DFT results

formula & space group & system & theory & result & lab value \\
\hline
GeSiTiV & Pm & - & PBEsol & a-axis length 2.800 Å; b-axis length 3.665 Å; lattice constant c 5.647 Å; D_calc 5.865 g/cc; mean nearest-neighbor separation 2.508 Å; β (conventional cell) 102.9 deg & - \\
Bi3CoHf5 & P63/mcm & - & PBE & a-axis length 8.824 Å; lattice constant c 5.805 Å & - \\
Nb2Ti6Si7Ge & Pmmm & at 2 GPa & r2SCAN & a-axis length 3.591 Å; b-axis length 4.356 Å; lattice constant c 15.12 Å; D_calc 5.213 g/cc; mean nearest-neighbor separation 2.592 Å; shortest Si nearest-neighbour distance 2.550 Å & - \\
Li2O4S & Cmcm & - & PBEsol & a-axis length 5.469 Å; b-axis length 8.135 Å; lattice constant c 6.103 Å; D_calc 2.689 g/cc; mean nearest-neighbor separation 1.632 Å & Li2O4S (P21/c): density = 2.21 g/cm³ (288 K) \\
AgCuAl2 & P-6m2 & -0.5% biaxial strain in the (0001) plane & PBEsol & a-axis length 2.835 Å; lattice constant c 8.413 Å; D_calc 6.389 g/cc; mean nearest-neighbor separation 2.609 Å; shortest Ag nearest-neighbour distance 2.782 Å; d_max from Ag to its first coordination shell 2.835 Å & - \\
Y6ScGaN8 & C2/m & +3% uniaxial strain along [010] & PBEsol & a-axis length 21.72 Å; b-axis length 3.448 Å; lattice constant c 5.802 Å; D_calc 5.835 g/cc; mean nearest-neighbor separation 2.345 Å; shortest N nearest-neighbour distance 2.269 Å & - \\
RuIrO4 & Cmmm & -0.8% biaxial strain in the (010) plane & r2SCAN & a-axis length 6.296 Å; b-axis length 6.386 Å; lattice constant c 3.123 Å; D_calc 9.450 g/cc; mean nearest-neighbor separation 1.945 Å; d_max from Ir to its first coordination shell 1.986 Å & - \\
Ge2Ni2PdPtSi2 & Pm & - & PBEsol & a-axis length 5.393 Å; b-axis length 3.498 Å; lattice constant c 5.918 Å; D_calc 9.228 g/cc; mean nearest-neighbor separation 2.351 Å; β (conventional cell) 90.15 deg & - \\
Co3Pd & Imm2 & spins ferromagnetic & PBE & a-axis length 2.611 Å; b-axis length 8.324 Å; lattice constant c 4.464 Å; D_calc 9.694 g/cc; mean nearest-neighbor separation 2.519 Å & - \\
Mo3ReS8 & Imm2 & +1% biaxial strain in the (010) plane & r²SCAN+D3(BJ) & a-axis length 3.195 Å; b-axis length 24.44 Å; lattice constant c 5.557 Å; D_calc 5.590 g/cc; mean nearest-neighbor separation 2.394 Å; shortest Mo nearest-neighbour distance 2.395 Å & - \\
rhombohedral BN & - & - & r²SCAN+rVV10 & a-axis length 2.500 Å; D_calc 2.340 g/cc; mean nearest-neighbor separation 1.444 Å & a = 2.504, c = 10 Å (r-BN, 298 K, X-ray structural analysis), density = 2.25 g/cm³ (rhombohedral) \\
ZrMo3N4 & P-3m1 & P3m1 order with 12% unlike pairs & r2SCAN & a-axis length 2.900 Å; lattice constant c 11.52 Å; D_calc 8.614 g/cc; mean nearest-neighbor separation 2.186 Å & - \\
B2 AuCd & - & - & r2SCAN & a-axis length 3.353 Å; D_calc 13.63 g/cc; mean nearest-neighbor separation 2.904 Å & a = 3.312 Å (β, bcc, phase stable above 100 °C); AuCd (trigonal, P31m): density = 14.02 g/cm³ (298 K, X-ray density, X-ray diffraction) \\
O8Si3Sn & C2 & +1% uniaxial strain along [001] & LDA & a-axis length 7.006 Å; b-axis length 6.952 Å; lattice constant c 7.147 Å; D_calc 3.158 g/cc; mean nearest-neighbor separation 1.645 Å; shortest Si nearest-neighbour distance 1.612 Å & - \\
B4Ni5Tm2 & Fmmm & - & PBE & a-axis length 4.929 Å; b-axis length 8.983 Å; lattice constant c 11.35 Å & - \\
α-SnO & P4/nmm & -1.5% biaxial strain in the (001) plane & PBE+D3(BJ) & a-axis length 3.779 Å; lattice constant c 4.804 Å; D_calc 6.519 g/cc; mean nearest-neighbor separation 2.227 Å; shortest O nearest-neighbour distance 2.227 Å; d_max from O to its first coordination shell 2.227 Å & unstrained SnO (P4/nmm): density = 6.4465 g/cm³ (273 K, specific gravity, calcined at 300 C); unstrained SnO (litharge type (B10), P4/nmm): a = 3.796 Å \\
CoCuZr2 & Pm & +0.75% uniaxial strain along [001] & PBEsol & a-axis length 3.287 Å; b-axis length 4.044 Å; lattice constant c 5.235 Å; D_calc 7.709 g/cc; mean nearest-neighbor separation 2.623 Å; shortest Co nearest-neighbour distance 2.577 Å & - \\
Cs2Ge2Ni2O7 & P-31m & - & PBE+U & a-axis length 5.452 Å; lattice constant c 6.999 Å & - \\
Co3Rh3W2 & Amm2 & - & PBEsol & a-axis length 4.210 Å; b-axis length 5.295 Å; lattice constant c 9.087 Å; D_calc 13.99 g/cc; mean nearest-neighbor separation 2.553 Å & - \\
Bi2PbPt4Sb & Pmm2 & -1.5% biaxial strain in the (001) plane & PBE & a-axis length 4.299 Å; b-axis length 5.483 Å; lattice constant c 7.713 Å; D_calc 13.95 g/cc; mean nearest-neighbor separation 2.790 Å; shortest Pb nearest-neighbour distance 2.908 Å & - \\
MoO4W & P-6m2 & +1% uniaxial strain along [1-100] & PBE+D3(BJ) & a-axis length 2.835 Å; lattice constant c 9.991 Å; D_calc 8.262 g/cc; mean nearest-neighbor separation 2.038 Å; shortest O nearest-neighbour distance 2.033 Å; d_max from O to its first coordination shell 2.053 Å & - \\
O9Sr4TlV2 & Fmm2 & - & PBE+U & a-axis length 5.522 Å; b-axis length 30.46 Å; lattice constant c 5.534 Å & - \\
B4SnZn & Pmmm & at 16 GPa & PBEsol & a-axis length 3.026 Å; b-axis length 3.581 Å; lattice constant c 5.248 Å; D_calc 6.638 g/cc; mean nearest-neighbor separation 1.978 Å; shortest Sn nearest-neighbour distance 2.514 Å & - \\
InN2Sc & P4/mmm & at 6 GPa & PBE & a-axis length 3.223 Å; lattice constant c 4.606 Å; D_calc 6.519 g/cc; mean nearest-neighbor separation 2.279 Å; ⟨dNN⟩ (In site, 6-fold coordination) 2.287 Å & - \\
ErTlSeTe & R3m & - & PBE & a-axis length 4.333 Å; lattice constant c 23.67 Å; D_calc 7.482 g/cc; mean nearest-neighbor separation 3.068 Å & - \\
CoNi3Mn4O12 & C2/m & - & PBE+U & a-axis length 10.27 Å; b-axis length 7.302 Å; lattice constant c 7.252 Å; β (conventional cell) 134.7 deg & - \\
Fe4MnO8Ti & Imm2 & - & PBE+U & a-axis length 6.057 Å; b-axis length 6.098 Å; lattice constant c 8.739 Å & - \\
Pt3Se8Zr & P2/m & at 2 GPa & PBE+D3(BJ) & a-axis length 6.347 Å; b-axis length 3.732 Å; lattice constant c 10.41 Å; D_calc 8.810 g/cc; mean nearest-neighbor separation 2.544 Å; shortest Pt nearest-neighbour distance 2.496 Å & - \\
B5InN6 & P-62m & at 6 GPa & r²SCAN+D3(BJ) & a-axis length 4.609 Å; lattice constant c 6.024 Å; D_calc 3.789 g/cc; mean nearest-neighbor separation 1.504 Å; shortest B nearest-neighbour distance 1.384 Å; d_max from B to its first coordination shell 1.538 Å & - \\
Co2Mn2O9Ta2 & P-3c1 & - & PBE+U & a-axis length 5.275 Å; lattice constant c 14.54 Å & - \\
Fe2OSe & Cmmm & - & PBEsol & a-axis length 5.423 Å; b-axis length 5.439 Å; lattice constant c 3.574 Å; D_calc 6.509 g/cc; mean nearest-neighbor separation 2.096 Å; shortest Fe nearest-neighbour distance 1.920 Å & - \\
Cd6S3Se2Te & P31m & +3% uniaxial strain along [1-100] & PBE & a-axis length 7.656 Å; lattice constant c 7.043 Å; D_calc 5.017 g/cc; mean nearest-neighbor separation 2.617 Å; shortest Cd nearest-neighbour distance 2.573 Å; d_max from Cd to its first coordination shell 2.849 Å & - \\